First-principles data

compound; theory; remark; terrace diffusion hop rate per path at 25 °C [s⁻¹]; terrace diffusion hop rate per path at 100 °C [s⁻¹]; terrace diffusion hop rate per path at 250 °C [s⁻¹]; terrace diffusion hop rate per path at 400 °C [s⁻¹]
a single Sb adatom at a close-packed step of Pt(100); transition-state theory on PBEsol with r2SCAN+rVV10's prefactor; the same calculation in r2SCAN+rVV10 missed its lab check on barriers; 1.1e-08; 0.00014; 6.5; 2500